First-principles data

polar orthorhombic (Pca21) HfO2 with Si on 6.25% of the cation sites (clamped to the polar phase's (001) plane at +2% biaxial strain, in its own lowest orientation, one quasi-random Hf30Si2O64 cell) was studied in HSE06 on r2SCAN+rVV10 geometries (remark: not checked against measurements), where its excess energy over the monoclinic thin film equals 70.2 meV per formula unit.
Within r2SCAN+rVV10//rev-vdW-DF2, the bond-breaking step SiH₄* → SiH₃* + H* on chlorine-precovered rhodium (111), 7.0 Cl nm⁻² (surface cell area 1.01 nm²) (remark: the same calculation in rev-vdW-DF2 missed its lab check on clean surfaces' barriers; an adsorbed state may be short-lived; the slab's lower magnetic state isn't used) is found to have a transition-state energy relative to the separately adsorbed products of 0.25 eV.
the CF₃⁺ + Br + 2e⁻ channel in electron ionization of gaseous CF₃Br was studied in B2GP-PLYP-D3(BJ)//ωB97X-D3(BJ) (remark: this method's mean absolute error is over its lab check's limit), where its 0 K thermochemical limit for the reaction equals 11.92 eV.
The etch step (*O)3Sn(OH) + HF(g) → (*O)3SnF + H2O(g) (HF replacing OH; Sn in place of the reacting Si atom) on α-cristobalite SiO₂(101) surface with 4.9 single silanols/nm² (1.63 nm² surface cell) was studied in RPBE//r2SCAN+rVV10 (remark: not checked against measurements; a lower adsorbed state, with the proton already passed, may exist), where its pre-reaction adsorption energy (negative = favorable) equals -0.37 eV.
RuO4 adsorbed on a full inhibitor layer of HCOOH (bound by HCOOH → CHO2* + ½ H2; 7.6 per nm²) on clean (0001) facet of Ru (1.57 nm² supercell) was studied in transition-state theory on rev-vdW-DF2//r2SCAN+rVV10 (remark: not checked against measurements; with estimated vibrations), where its Arrhenius activation energy of molecular desorption at 250 °C equals 1.04 eV, its log10 of the rate coefficient for molecular desorption in s⁻¹ at 150 °C equals 4.8, its log10 of the rate coefficient for molecular desorption in s⁻¹ at 250 °C equals 7.2 and its log10 of the rate coefficient for molecular desorption in s⁻¹ at 350 °C equals 8.8.
Zr on Y's site in YAG (Y3Al5O12) in Ia-3d was studied in r2SCAN (remark: the spin is unsure), where its number of unpaired electrons in the +1 charge state equals 0.0, its number of unpaired electrons in the 0 charge state equals 1, its number of unpaired electrons in the -1 charge state equals 0.0 and its Zr local moment for q = 0 (PAW sphere) equals 0.60 μ_B.
gaseous ZrF4(SMe2) was studied in PBE0-D3(BJ), where its dipole moment of the molecule, μ equals 4.87 D, its E_HOMO equals -7.91 eV, its calculated HOMO–LUMO gap equals 7.10 eV, its ZPVE equals 224.8 kJ mol⁻¹, its S⦵(298 K) equals 464 J/(mol K) and its harmonic frequency of the strongest IR band equals 652 1/cm.
the short-circuited TiN(111)/Pca2_1-HfO₂(001)/TiN(111) heterostructure with each electrode terminated by its Ti plane (8-cation-layer single-domain film, rock-salt TiN electrodes strained to match it, atomically abrupt interfaces, polarization relative to the cubic fluorite phase, layers counted from the interface at the tail of the polarization vector) was studied in r2SCAN+rVV10 (remark: not checked against measurements), where its local cation–anion polar displacement normal to the interface at cation plane 2 equals 0.28 Å, its local cation–anion polar displacement normal to the interface at cation plane 3 equals 0.29 Å, its local cation–anion polar displacement normal to the interface at cation plane 4 equals 0.29 Å, its local cation–anion polar displacement normal to the interface at cation plane 5 equals 0.29 Å, its local cation–anion polar displacement normal to the interface at cation plane 6 equals 0.29 Å and its local cation–anion polar displacement normal to the interface at cation plane 7 equals 0.29 Å.
CH₂CHCC(a) → CHCHCC(a) + H(a) on IrAl(110)-Al/Ir was studied in optB88-vdW//rev-vdW-DF2 (remark: not checked against measurements), where its reaction energy for separately adsorbed reactants and products equals -0.33 eV.
The Fᵢ-Hᵢ complex in diamond-cubic Ge in Fd3̄m (at the measured lattice, charge 0, C3v symmetry, local vibrational mode: the highest of 3, mainly a stretch of Ge-H) was studied in PBEsol (remark: the structure may be metastable in r2SCAN; rough, as the stretch pulls hard on its neighbours), where its harmonic vibrational frequency (64-site supercell, single k-point) equals 1991 1/cm.
CH₃* on N/Ti-terminated TiN(100) was studied in r2SCAN+rVV10//rev-vdW-DF2 (remark: the same calculation in rev-vdW-DF2 missed its lab check on binding energies), where its G_ads (harmonic), 10 Pa, 200 °C equals -0.71 eV, its G_ads (harmonic), 10 Pa, 300 °C equals -0.49 eV and its G_ads (harmonic), 10 Pa, 400 °C equals -0.27 eV.
Within PBEsol, the band of the Si-H stretch of SiH bonded to three Si (one mode per cell) at the reacting site after the step Si-H* + MoO2Cl2 → Si-MoO2Cl* + HCl on H-terminated Si(100)-(2×1) (one H per dimer atom) (cell area 1.2 nm²) (remark: not checked against measurements; the product may have lower forms; rough, from few k-points) is found to have an IR intensity per cell summed over both in-plane directions of 7.0 km/mol.